{"compound": "BaSr2MgSi2O8", "space_group": "P-3m1", "system": "(11-20) face, terminated by 2 O, with BaSr2MgSi2O4 beneath, from the bulk band edges", "method": "DFT-r2SCAN", "conduction band minimum below the vacuum level [eV]": 0.69}
{"compound": "beta-germanium(IV) selenide", "space_group": "P21/c", "system": "Dy-for-Ge substitution, site 4e at 0.17 0.15 0.28", "method": "DFT-HSE06", "remark": "4f levels left out", "(+1/-1) transition level above the valence band [eV]": 1.01, "(+1/-1) transition level below the conduction band [eV]": 1.51}
{"compound": "titanous chloride", "space_group": "C2/c", "method": "r2SCAN+U+rVV10", "monolayer thickness between outermost atomic centers [Å]": 2.82, "repeat distance per layer in the bulk [Å]": 5.81, "shortest interlayer contact [Å]": 3.62}
{"compound": "Sr2Ir5B4", "space_group": "Fmmm", "system": "(001) surface, ending in 2 Ir over Sr and, on the other side, ending in Sr over 2 B", "method": "DFT-r2SCAN", "average surface formation energy [J m-2]": 2.34, "mean surface stress (fxx + fyy)/2 (tension positive) [N/m]": 1.3}
{"compound": "GdMg3", "space_group": "Fm-3m", "system": "(111) surface, ending in Gd over Mg and, on the other side, ending in Mg over Mg and Mg", "method": "DFT-r2SCAN", "average surface formation energy [J m-2]": 1.12, "mean surface stress (fxx + fyy)/2 (tension positive) [N/m]": 0.9}
{"compound": "Nb2Rh2GaSb", "space_group": "I-42d", "system": "(001) face, Nb2GaSb-terminated, with 2 Rh beneath, from the bulk band edges", "method": "DFT-r2SCAN", "conduction band minimum below the vacuum level [eV]": 4.02}
{"compound": "argyrodite-type Ag7TaS6", "space_group": "Pc", "system": "point defect Ti_{Ta}, in the growth environment that most promotes this defect", "method": "r2SCAN with HSE06 band edges", "formation energy (charge +1, Fermi level at VBM) [eV]": 1.23, "formation energy (charge 0, Fermi level at VBM) [eV]": 0.78, "formation energy (charge -1, Fermi level at VBM) [eV]": 0.87}
{"compound": "AgAlP2S6", "space_group": "C2", "system": "(001) face, terminated by 3 S, with P beneath", "method": "r2SCAN+rVV10", "Δz of surface S (positive away from the slab center) [Å]": 0.01}
{"compound": "Ca4FeN4", "space_group": "Ibca", "system": "(001) face, N-terminated, with 2 Ca beneath", "method": "DFT-r2SCAN", "calculated electronic band gap of the surface [eV]": 0.86}
{"compound": "Al3O3N", "space_group": "R-3m", "system": "point defect N_{i}", "method": "r2SCAN with HSE06 band edges", "remark": "further charges may be stable", "acceptor ionization energy (0/-1) [eV]": 3.34, "(0/-1) acceptor level below the conduction band [eV]": 2.52, "(-1/-3) transition level above the valence band [eV]": 3.51, "(-1/-3) transition level below the conduction band [eV]": 2.35}
{"compound": "Ni2HfGa", "space_group": "Fm-3m", "system": "(111) face, Ni-terminated, with Ga beneath and, on the other side, Hf-terminated, with Ni beneath", "method": "DFT-r2SCAN", "average surface formation energy [J m-2]": 2.14, "mean surface stress (fxx + fyy)/2 (tension positive) [N/m]": 4.6}
{"compound": "ordered Hg0.25Cd0.75S", "space_group": "P-43m", "system": "point defect In_{Cd}", "method": "DD-RSH-CAM", "(+1/0) donor level above the valence band [eV]": 2.10, "donor ionization energy (+1/0) [eV]": 0.01}
{"compound": "YScO3", "space_group": "P63/mmc", "method": "DFT-r2SCAN", "minimum scandium–oxygen bond distance d_min [Å]": 2.06, "minimum yttrium–oxygen bond distance d_min [Å]": 2.29}
{"compound": "ordered Cd0.2Zn0.8Se", "space_group": "R3m", "system": "point defect Se_{Zn}, Wyckoff position 3a (0, 0, 0.8)", "method": "r2SCAN with HSE06 band edges", "remark": "further charges may be stable", "(+1/0) donor level above the valence band [eV]": 0.32, "donor ionization energy (+1/0) [eV]": 1.58, "(0/-2) transition level above the valence band [eV]": 1.57, "(0/-2) transition level below the conduction band [eV]": 0.33}
{"compound": "YAB (yttrium aluminium borate)", "space_group": "R32", "system": "point defect Vac_{B}, Wyckoff 9e, x = 0.56, y = 0, z = 0.5", "method": "r2SCAN with HSE06 band edges", "remark": "further charges may be stable", "(+2/+1) double donor level above the valence band [eV]": 0.91, "(+2/+1) double donor level below the conduction band [eV]": 6.46, "(+1/-1) transition level above the valence band [eV]": 2.32, "(+1/-1) transition level below the conduction band [eV]": 5.05, "(-1/-2) double acceptor level above the valence band [eV]": 3.47, "(-1/-2) double acceptor level below the conduction band [eV]": 3.90}
{"compound": "LaSiBO5 stillwellite", "space_group": "P3_1", "system": "point defect H_{i}, in the growth environment that most promotes this defect", "method": "r2SCAN with HSE06 band edges", "formation energy (charge +1, Fermi level at VBM) [eV]": -1.86, "formation energy (charge -1, Fermi level at VBM) [eV]": 6.26}
{"compound": "AgCoPtO4", "space_group": "Imma", "system": "(101) face, terminated by a half layer of Co, with Ag beneath, from the bulk band edges", "method": "DFT-HSE06", "E_vac − E_VBM [eV]": 5.08}
{"compound": "Ag2InGaO4", "space_group": "P-3m1", "system": "point defect Vac_{O}, Wyckoff position 2d (1/3, 2/3, 0.42), in equilibrium with the host's decomposition products", "method": "r2SCAN with HSE06 band edges", "remark": "further charges may be stable", "formation energy (charge +1, Fermi level at VBM) [eV]": 1.77, "formation energy (charge 0, Fermi level at VBM) [eV]": 3.04}
{"compound": "Sr2PtGa3", "space_group": "P-6m2", "system": "(10-10) surface, ending in 2 Sr over PtGa and, on the other side, ending in 2 Ga over PtGa", "method": "DFT-r2SCAN", "average surface formation energy [J m-2]": 1.05, "mean surface stress (fxx + fyy)/2 (tension positive) [N/m]": 1.2}
{"compound": "Cs2PaF7", "space_group": "C2/c", "system": "(20-1) face, F-terminated, with F beneath, from the bulk band edges", "method": "DFT-r2SCAN", "E_vac − E_VBM [eV]": 8.63}
{"compound": "ordered Sr0.5Ca0.5Se", "space_group": "P4/nmm", "system": "point defect Se_{i}", "method": "DFT-HSE06", "(+2/+1) double donor level above the valence band [eV]": 0.01, "(+2/+1) double donor level below the conduction band [eV]": 2.99, "(+1/0) donor level above the valence band [eV]": 0.25, "donor ionization energy (+1/0) [eV]": 2.74}
{"compound": "Fe2MnAl", "space_group": "I4mm", "system": "(112) face, Fe2MnAl-terminated, with Fe2MnAl beneath", "method": "DFT-r2SCAN", "site-projected magnetic moment of the outermost Mn atoms [μ_B]": 3.69, "site-projected magnetic moment of the outermost Fe atoms [μ_B]": 2.71}
{"compound": "MnP-type nickel monosilicide", "space_group": "Pnma", "system": "Ga in dilute solid solution", "method": "DFT-r2SCAN", "remark": "it replaces Si", "enthalpy of solution at saturation [eV]": 0.13, "volume change [Å³ per solute atom]": 1.9}
{"compound": "SrCuScSe2S", "space_group": "Cmcm", "system": "point defect Nd_{Sr}", "method": "DFT-HSE06", "remark": "further charges may be stable; 4f levels left out", "(+1/0) donor level above the valence band [eV]": 1.59, "donor ionization energy (+1/0) [eV]": 0.03}